First-principles data

Task: estimate the DD-r2SCANH with spin-orbit coupling result for RbLiPbO$_{3}$ in P2$_{1}$/m.
Answer: excess of the least direct gap over the band gap by DD-r2SCANH 0.17 eV

Task: estimate the DD-r2SCANH result for Al$_{2}$CS in R-3m.
Answer: excess of the least direct gap over the band gap by DD-r2SCANH 0.68 eV

Q: What does DD-r2SCANH with spin-orbit coupling give for Rb2SnO2 in P-1?
A: The excess of the least direct gap over the band gap by DD-r2SCANH is 0.00 eV.

Task: estimate the DD-r2SCANH with spin-orbit coupling result for RbAg$_{2}$I$_{3}$ in Cmcm.
Answer: excess of the least direct gap over the band gap by DD-r2SCANH 0.00 eV